DFT results

According to rev-vdW-DF2, the reaction Mo(Cp)* + O* → Mo(cyclo[CCHCHCHCH])* + OH* on Mo(111) (remark: this method missed its lab check) has a reaction barrier referenced to the separately adsorbed reactants of 1.41 eV.
At the optB88-vdW//rev-vdW-DF2 level, the reaction MoCl$_5$* + SiH$_3$* → MoCl$_4$* + SiH$_3$Cl* on the Si-terminated Mo$_3$Si(110) surface (remark: the same calculation in rev-vdW-DF2 missed its lab check; close to its periodic image, so may depend on the cell's size) shows a reaction barrier referenced to the separately adsorbed reactants of 0.82 eV.
At the rev-vdW-DF2 level, the IrF$_6$* + Si* → IrF$_5$* + SiF* step on the (111) surface of Ir (remark: this method missed its lab check) shows a reaction barrier referenced to the separately adsorbed reactants of 0.39 eV.
According to rev-vdW-DF2, the reaction Rh(cod)* + O* → Rh(cyclo[CCH2CH2CHCHCH2CH2CH])* + OH* on Rh(211) (cod: 1,5-cyclooctadiene) (remark: this method missed its lab check) has a reaction barrier referenced to the separately adsorbed reactants of 1.23 eV.
At the r²SCAN+rVV10//rev-vdW-DF2 level, the reaction NH* + O* → OH* + N* on Al-terminated γ-TiAl(110) (remark: the same calculation in rev-vdW-DF2 missed its lab check; the slab's lower magnetic state isn't used) shows a reaction barrier referenced to the separately adsorbed reactants of 1.30 eV.
At the RPBE//rev-vdW-DF2 level, the reaction Ir(acac)3* + H* → Ir(acac)2* + Hacac* on Si-terminated IrSi(011) (axes b < a < c) (Hacac: acetylacetone (enol), acac: acetylacetonate) (remark: only an estimate, as no saddle converged) shows a reaction barrier referenced to the separately adsorbed reactants of 1.94 eV.
At the r²SCAN+rVV10//rev-vdW-DF2 level, H$_2$O* + I* → HI* + OH* on Si-terminated TaSi$_2$(10-12) (remark: the same calculation in rev-vdW-DF2 missed its lab check; the surface itself rearranges) shows a reaction barrier referenced to the separately adsorbed reactants of 0.87 eV.
According to RPBE//rev-vdW-DF2, the reaction Al(CH3)2* + RuF5* → Al(CH3)2F* + RuF4* on Al-terminated RuAl(100) (remark: a lower minimum lies just before the saddle) has a reaction barrier referenced to the separately adsorbed reactants of 0.40 eV.